Task: estimate the PET-OMat-S (machine-learned potential) result for CrNi₅ (space group Cmmm).
Answer: formation energy from the elements -0.01 eV per atom

Q: What does HSE06 give for PtRhNiAl₃ (space group P4mm)?
A: The formation energy from the elements is -1.05 eV per atom.

Q: What does PBEsol give for Zr₆O₂N (space group P-31m)?
A: The formation energy from the elements is -1.68 eV per atom.

Q: What does r2SCAN+SOC give for Sc₂Mo₂BC₂ (space group P1) (remark: doubtful: it includes the strain energy of another functional's geometry)?
A: The formation energy from the elements is -0.46 eV per atom.